MS-PBEl run on Sc2Se (P-3m1, No. 164) finished: average volume per atom = 23 Å3/atom
r2SCAN run on AuF6Fe (R-3, No. 148), ε_biax = -1.6% in the (10-10) plane finished: average volume per atom = 13 Å3/atom